The (0001) surface plane of Fe8MnTa3 (space group P3m1) was studied in r2SCAN, where its surface energy per unit area equals 2.6 J/m2.
The (101) surface plane of PbLi2GeS4 (space group I-42m) was studied in r2SCAN+rVV10 (remark: perhaps lowered by a distortion), where its surface energy per unit area equals 0.9 J/m2.
Within PBEsol, the (107) surface plane of AlRe2 (space group I4/mmm) is found to have a surface energy per unit area of 3.2 J/m2.
The (100) surface plane of InTe2Se (space group P21/m) was studied in r2SCAN+rVV10, where its surface energy per unit area equals 0.3 J/m2.
The (001) surface plane of In4La (space group Imma) was studied in r2SCAN, where its surface energy per unit area equals 0.7 J/m2.
Within r2SCAN+rVV10, the (10-10) surface plane of Zr3AlN2 (space group P63/mmc) is found to have a surface energy per unit area of 1.9 J/m2.
Within r2SCAN+rVV10, the (0001) surface of TlPt2S3 (space group P-3m1) is found to have a surface energy per unit area of 0.2 J/m2.
Within r2SCAN+rVV10, the (010) surface plane of Al2Fe3Ge (space group C2/m) is found to have a surface energy per unit area of 1.6 J/m2.
Within r2SCAN, the (110) surface of MgHg4Te5 (space group I-4) is found to have a surface energy per unit area of 0.2 J/m2.
The (110) surface plane of GaCo5Sc2B2 (space group P4/mbm) (spin polarization neglected) was studied in PBEsol, where its surface energy per unit area equals 2.5 J/m2.
The (112) surface of Ba6Al2O8(O2) (space group I4/m) was studied in r2SCAN, where its surface energy per unit area equals 0.6 J/m2.
Within r2SCAN, the (110) surface plane of BiPbTl2 (space group P4mm) is found to have a surface energy per unit area of 0.3 J/m2.
The (110) surface plane of Ir4Rh (space group I4/m) was studied in r2SCAN+rVV10, where its surface energy per unit area equals 3.5 J/m2.
The (110) surface plane of Pd5Te (space group C2/m) was studied in r2SCAN, where its surface energy per unit area equals 1.1 J/m2.
Within r2SCAN+rVV10, the (21-3) surface plane of bismite (bismuth(III) oxide) is found to have a surface energy per unit area of 0.6 J/m2.
The (11-23) surface plane of AuSrP (space group P63/mmc) was studied in r2SCAN, where its surface energy per unit area equals 0.8 J/m2.